DFT results

- monoclinic Cd4S3Te (space group Cm, no. 8): HSEsol+SOC lowest optical phonon frequency at Γ (imaginary shown as negative) 33.12 1/cm
- monoclinic Ga2In3P4Sb (space group Cm, no. 8), applied [100]–[010] shear of +0.75%: r2SCAN lowest optical phonon frequency at Γ (imaginary shown as negative) 58.98 1/cm